Calculated properties

| crystal | method | E_form [eV atom⁻¹] |
|---|---|---|
| WAlB MAB phase | PET-MAD-S 1.6 (machine-learned potential) | -0.34 |